Simulation summary

A vacancy of O next to a vacancy of O in hexagonal La2O3 in P-3m1 (charge -3, spin 3/2, on the O site with 4 La at a mean 2.39 Å and the O site with 4 La at a mean 2.39 Å, about C2h symmetry, nucleus: La with 5 O at 2.40 to 2.90 Å, with the most spin, mean of 2 alike) was studied in DD-PBE0 on HSE06 geometries (remark: hardly checked against measurements for such a metal; the ground state is unsure; the orbital term is left out, and may be large; the isotropic part lacks core polarization), where its isotropic hyperfine constant a_iso of ¹³⁹La equals 130 MHz and its anisotropic ¹³⁹La hyperfine coupling constant b (A∥ = a + 2b) equals 5.63 MHz.